Simulation summary

An O atom (of a hydroxyl; neighbours In at 2.20 Å (which has 6 O), Zn at 2.23 Å (4 O), In at 2.33 Å (6 O); H at 0.974 Å; 0.97 Å from the defect) at interstitial H (charge +1; as a hydroxyl; nearest metals In at 2.6 Å, Zn at 2.6 Å, In at 2.7 Å, In at 2.8 Å and Ga at 3.2 Å) in In-Ga-Zn oxide (amorphous, 4:1:1 metal atomic ratio) was studied in LAK ΔSCF on r2SCAN geometries (remark: a learned potential made the glass; without the cell's charged background, about 0.2 eV higher per unit of positive charge), where its O 1s XPS binding energy shift vs. the mean over O atoms in the defect-free film equals 2.24 eV.
Within r2SCAN ΔSCF, an O atom (neighbours Ga at 1.87 Å (which has 4 O), Zn at 1.90 Å (3 O), Zn at 1.99 Å (4 O), In at 2.36 Å (5 O); 2.94 Å from the defect) at an O vacancy (charge +2; the missing O was bonded to 1 Ga and 2 Zn; nearest metals Zn at 2.6 Å, Zn at 2.8 Å, Zn at 2.9 Å, Ga at 2.9 Å and Ga at 3.5 Å) in amorphous InGaZnO4 (remark: not checked against measurements; a learned potential made the glass; without the cell's charged background, about 0.2 eV higher per unit of positive charge) is found to have an O 1s XPS binding energy shift vs. the mean over O atoms in the defect-free film of 0.86 eV.